Computed values

crystal & space group & method & magnetic moment per atom [μ_B/atom] \\
\hline
cubic K2UBr6 (potassium uranium bromide) & Fm-3m & TM & 0.22 \\